Computed values

rev-vdW-DF2//r2SCAN+rVV10 run on CuCl2(001) facet, reaction Cu* + 2 Cl* + 2 CNCH3(g) → Cu vacancy + CuCl2(CNCH3)2(g) at a top Cu atom (originally bonded to 4 Cl), 1.67 nm² supercell (remark: not checked against measurements; a lower magnetic state may exist; its electronic state is in doubt) finished: overall reaction energy per atom removed = 0.86 eV
LAK on r2SCAN geometries run on amorphous In-Ga-Zn oxide (In:Ga:Zn = 2:3:1), O atom (bonded to 1 In, 2 Ga and 1 Zn at 1.92 to 2.28 Å), defect-free, quenched sample 6 (remark: such values missed their lab check; a learned potential made the glass) finished: quadrupole coupling C_Q of ¹⁷O = 2.61 MHz
DFT (r2SCAN) run on amorphous In-Zn-O with In:Zn = 5:1, O atom (bonded to 4 In; 3.67 Å from the defect) at interstitial H (charge -1; as a hydroxyl; nearest metals In at 2.4 Å, In at 2.7 Å, In at 2.8 Å, In at 2.8 Å and Zn at 3.2 Å) (remark: such values missed their lab check; a learned potential made the glass; it may ionize in a larger cell; metals trap two of the electrons, and in HSE06 such forms are almost never as stable as charge +1; includes a lasting rearrangement of the glass) finished: quadrupole coupling C_Q of ¹⁷O = 4.00 MHz, field-gradient asymmetry η = 0.55
DFT (r2SCAN) run on AlAs in F-43m, [110] compression with full transverse and shear relaxation (remark: past the first instability in r2SCAN) finished: stiffness of the softest long-wavelength acoustic wave (at 14% compressive strain) = -3.4 GPa, stiffness of the softest long-wavelength acoustic wave (at 16% compressive strain) = -8.8 GPa, stiffness of the softest long-wavelength acoustic wave (at 18% compressive strain) = -11.1 GPa